{"compound": "MnGeTe3", "space_group": "C2/m, no. 12", "system": "(0 0 1) surface plane", "method": "r2SCAN", "surface formation energy [J m-2]": 0.0}
{"compound": "NaRaP", "space_group": "Pnma, no. 62", "system": "(1 0 1) surface plane", "method": "r2SCAN", "surface formation energy [J m-2]": 0.5}
{"compound": "YAlCO", "space_group": "P6_3mc, no. 186", "system": "(20-21) surface plane", "method": "r2SCAN", "remark": "may be polar", "surface formation energy [J m-2]": 1.7}
{"compound": "HfTi4N", "space_group": "C2/c", "system": "(11-1) surface", "method": "r2SCAN", "surface formation energy [J m-2]": 2.3}
{"compound": "Sb4Po4SeS", "space_group": "P2/m, no. 10", "system": "(0 0 1) surface plane", "method": "r2SCAN+D4", "surface formation energy [J m-2]": 0.2}
{"compound": "β-Mn-type Mo3Al2C", "system": "(2 1 0) surface plane", "method": "r2SCAN", "surface formation energy [J m-2]": 2.4}
{"compound": "ZrP2O5F4", "space_group": "P2_1/m, no. 11", "system": "(0 0 1) surface plane", "method": "r2SCAN+rVV10", "surface formation energy [J m-2]": 0.1}
{"compound": "Na2Se2O7", "space_group": "C2/c", "system": "(110) surface", "method": "r2SCAN", "surface formation energy [J m-2]": 0.2}